First-principles data

4H-SiC (P63mc) with a substitutional O concentration of 3.0×10²¹/cm³ (6.25% of Si lattice sites), periodic neutral impurity centers of C1h symmetry, pseudo-cubic site with a first shell of 4 C, pristine r2SCAN lattice vectors, non-SOC calculation
functional: LAK on r2SCAN geometries
remark: not checked against measurements; the structure may be peculiar to so small a cell; another form is close in energy, and other methods may prefer it
doping-induced conduction band edge shift (aligned at the host cores): 0.268 eV
remaining spectral weight at the bottom of the conduction band: 82 %
percentage contribution of oxygen to the conduction band minimum (CBM): 2.0 %

W(110)/amorphous Al₂O₃/W(110) with an excess of 6.2 O atoms nm⁻², W on Al's site (2.4 Å into the amorphous Al2O3 from the electrode's outer plane; nearest its centre are W at 0.0 Å, O at 1.9 Å and O at 1.9 Å) in a stack
functional: PBEsol on r2SCAN geometries
remark: atoms' shifts narrowly missed their lab check; one small model of the interface; the stack has a lower, rebuilt form; includes a wider rearrangement of the stack
defect-induced W 4f core-level binding-energy shift without final-state effects, for an individual atom 2.9 Å from the defect centre: -0.19 eV
defect-induced W 4f core-level binding-energy shift without final-state effects, for an individual atom 3.0 Å from the defect centre: 0.32 eV
defect-induced O 1s core-level binding-energy shift without final-state effects, for an individual atom 3.2 Å from the defect centre: 0.09 eV
defect-induced ΔEB(Al 2p) (initial state, one atom 3.3 Å from the defect center, lower of 2 distinct values there): -0.49 eV
defect-induced Al 2p XPS binding energy shift in the initial-state approximation for the one atom of the higher-valued of 2 types located 3.3 Å from the center of the defect: -0.23 eV
defect-induced ΔEB(Al 2p) (initial state, one atom 3.4 Å from the defect center, lower of 2 distinct values there): -0.63 eV

gas-phase dissociative ionization e⁻ + InH(NMe2) → InH + NMe2⁺ (rearranged) + 2 e⁻
functional: ωB97M-V//ωB97X-D3(BJ)
remark: not checked against measurements
Eth (thermochemical, 0 K): 6.80 eV

single V atom on freestanding 1H-phase MoTe₂ monolayer with two Te vacancies on opposite faces at nearest sites
functional: RPBE on r2SCAN+rVV10 geometries
remark: not checked against measurements; leaving the opening costs more
permeation barrier across the sheet, referenced to the landing site: 0.87 eV

Ti₅Si₃ (space group P6₃/mcm, hexagonal), antimony impurity atoms dissolved, chemical potentials bounded by the elemental phases or spontaneous vacancy formation, competing compounds not considered
functional: optB86b-vdW on r2SCAN geometries
remark: the same calculation in r2SCAN missed its lab check; this route is in doubt
Ti-rich equilibrium activation enthalpy of diffusion via V_Ti, with its most stable site as the zero of energy: 8.47 eV
Q (V_Ti mechanism, equilibrium, Si-rich, from the most stable site): 4.46 eV

amorphous In-Zn oxide (In:Zn = 1:2), O atom (bonded to 1 In and 3 Zn at 1.93 to 2.47 Å), defect-free, quenched sample 4
functional: r²SCAN
remark: such values missed their lab check; a learned potential made the glass
¹⁷O quadrupole coupling constant (C_Q): -1.71 MHz
quadrupolar asymmetry parameter ηQ: 0.64

reaction SiH₃Cl* → SiH₂Cl* + H* on Ru/Si-terminated CsCl-type RuSi(110) precovered with 14.4 Si per nm², surface cell area 0.97 nm²
functional: r2SCAN+rVV10//rev-vdW-DF2
remark: the same calculation in rev-vdW-DF2 missed its lab check on clean surfaces' barriers; the surface itself rearranges
reverse activation barrier from the separately adsorbed products: 1.06 eV

a-GaZnO (Ga:Zn = 1:1), O atom (bonded to 1 Ga and 2 Zn at 1.79 to 1.92 Å), no defects, quench #6
functional: HSE06 on r2SCAN geometries
remark: such values missed their lab check; a learned potential made the glass
¹⁷O quadrupole coupling constant (C_Q): 5.41 MHz

diffusion of C along the Cu(111)–W(110) coincidence boundary, heterointerface cell of 10:8 surface cells at 5.3°, W lattice strained to fit by -0.3% and -2.3%
functional: GGA-PBEsol
remark: the same calculation in r2SCAN missed its lab check; an idealized interface
Arrhenius activation energy for diffusion along [-101], including any point-defect formation term: 1.35 eV
Arrhenius activation energy for diffusion along [1-21], including any point-defect formation term: 1.29 eV
activation energy in the easiest direction minus the bulk value: 0.09 eV
activation enthalpy of s·δ·Dgb relative to volume diffusion, lowest-energy direction: -1.76 eV

hydroxylated hexagonal La₂O₃(0001) at a coverage of 10.0 OH per nm², band of the antisymmetric La-O stretch of O bonded to three La and Si (mixed with the skeletal bend at Si bonded to three C and O; skeletal bend at La bonded to six O; one mode per cell) at the reacting site after the step O-H* + SiMe3(NMe2) → O-SiMe3* + HNMe2, cell area 1.2 nm²
functional: r2SCAN+rVV10
remark: one of several forms of this termination; the product may have lower forms
average length of the bonds undergoing the stretching vibration: 2.853 Å
Cartesian IFC between the bonded atoms in the bond direction: 0.2 eV/Å²

a-InGaZnO (In:Ga:Zn = 3:1:2), O atom (neighbours Ga at 1.88 Å (which has 4 O), In at 2.08 Å (5 O), Zn at 2.16 Å (4 O), In at 2.28 Å (6 O); 2.06 Å from the defect) at an O vacancy (charge +2; the missing O was bonded to 1 In, 1 Ga and 1 Zn; nearest metals Zn at 1.8 Å, Ga at 2.0 Å, In at 2.6 Å, In at 3.3 Å and In at 3.4 Å), broadening of 1 eV, energy axis shifted so the ZnO peak matches experiment
functional: r2SCAN with a full core hole
remark: not checked against measurements; a learned potential made the glass; the structure isn't a minimum in HSE06
O K-edge XAS peak cross-section (1st of 3 peaks): 1.08 Mb
O K-edge XANES peak height (absolute cross section, 2nd of 3 peaks): 0.66 Mb
O K-edge XANES peak cross-section (peak 3 of 3): 0.79 Mb

Pt₂Si (space group I4/mmm, tetragonal), freestanding nanowire (growth direction [100], diameter 0.45 nm), 4 atoms/cell, cell formula Pt₂Si₂
functional: RPBE on rescaled r2SCAN geometries
N(EF) (with broadening, EF within the gap): 0.105 states/(eV atom)